First-principles data

trigonal B₃As₂Sb (P3m1)
functional: DFT-LDA
formation energy: 0.15 eV atom⁻¹

Na2RuClBr5 (I4mm)
functional: DFT (PBEsol)
formation energy: -0.94 eV atom⁻¹

orthorhombic Zn₂Hg₂SeTe₃ (Pmm2)
functional: HSE06 hybrid DFT
formation energy: -0.46 eV atom⁻¹

tetragonal TaCu₃Al₂ (P4/mmm)
functional: DFT (PBEsol)
formation energy: -0.16 eV atom⁻¹

monoclinic niobium oxide triiodide (C2/m)
functional: HSE06+D3(BJ)
formation energy: -1.37 eV atom⁻¹

Sn4S6SeTe (R3m)
functional: r2SCAN meta-GGA
formation energy: -0.44 eV atom⁻¹

HfCuSn (F-43m)
functional: PET-OMat-S (machine-learned potential)
formation energy: -0.17 eV atom⁻¹

orthorhombic Ca₂ScC₃ (Immm)
functional: DFT-LDA
formation energy: 0.15 eV atom⁻¹

Ag4NiAu (P4/mmm)
functional: r²SCAN+rVV10
formation energy: 0.09 eV atom⁻¹

orthorhombic Mg₂CdSc₆Zn₃ (Cmmm)
functional: r2SCAN meta-GGA
formation energy: -0.29 eV atom⁻¹

SnSi5 (P3m1)
functional: DFT (PBEsol)
formation energy: 0.10 eV atom⁻¹

trigonal Pb₄Bi (P3̄m1)
functional: PET-OMat-S (machine-learned potential)
formation energy: 0.04 eV atom⁻¹

orthorhombic Ga₅AlN₄Sb₂ (Pmm2)
functional: r2SCAN meta-GGA
formation energy: -0.23 eV atom⁻¹

monoclinic tellurium dioxide (C2)
functional: r2SCAN meta-GGA
remark: doubtful: it relaxed to a cell whose proportions differ from the given one's by over 8%
formation energy: -1.02 eV atom⁻¹
measured: TeO2 (P41212): formation enthalpy -77.1 kcal/mol (298 K)

PbHgSeTe (P3m1)
functional: DFT-LDA
remark: doubtful: it includes the strain energy of another functional's geometry
formation energy: -0.12 eV atom⁻¹

Sr2GeS4 (P21/m)
functional: r²SCAN+D3(BJ)
remark: doubtful: it includes the strain energy of another functional's geometry
formation energy: -1.74 eV atom⁻¹

tetragonal HfTi₂Al₄ (I4/mmm)
functional: DFT (PBEsol)
formation energy: -0.39 eV atom⁻¹

Ag2CdPbO4 (I-42m)
functional: SevenNet-0 (machine-learned potential)
formation energy: -0.55 eV atom⁻¹

hexagonal PtPd₃ (P6̄m2)
functional: MACE-MPA-0 (machine-learned potential)
formation energy: 0.01 eV atom⁻¹

tetragonal YRh₃P (I4mm)
functional: mBEEF
formation energy: -0.98 eV atom⁻¹

rhombohedral NiAgCu₃ (R3m)
functional: HSE06 hybrid DFT
remark: doubtful
formation energy: 0.09 eV atom⁻¹

rhombohedral InGa₂Al₂P₅ (R3m)
functional: PET-OMat-S (machine-learned potential)
formation energy: -0.45 eV atom⁻¹

tetragonal CuPO₂ (I4̄2d)
functional: MACE-MPA-0 (machine-learned potential)
formation energy: -0.41 eV atom⁻¹

NaGeP (P63mc)
functional: HSE06 hybrid DFT
remark: doubtful: it includes the strain energy of another functional's geometry
formation energy: -0.31 eV atom⁻¹

orthorhombic Lu₂AlSi₂ (Immm)
functional: HSE06 hybrid DFT
formation energy: -0.74 eV atom⁻¹

Ga3AlN3Sb (Amm2)
functional: MACE-MPA-0 (machine-learned potential)
formation energy: -0.18 eV atom⁻¹

orthorhombic V₄C₃O (Cmmm)
functional: r2SCAN meta-GGA
formation energy: -0.97 eV atom⁻¹

CaSn2Se3 (P-3m1)
functional: DFT (PBEsol)
formation energy: -0.94 eV atom⁻¹

rhombohedral Sn₅S₃Se₂ (R3̄m)
functional: AM05
remark: doubtful: it includes the strain energy of another functional's geometry
formation energy: -0.39 eV atom⁻¹

RbSnInCl6 (P312)
functional: vdW-DF-cx
formation energy: -1.54 eV atom⁻¹

BaYCuSe3 (Cmcm)
functional: PET-OMat-S (machine-learned potential)
formation energy: -1.59 eV atom⁻¹

Ga3Al2AsSb4 (Imm2)
functional: DFT (PBEsol)
formation energy: -0.15 eV atom⁻¹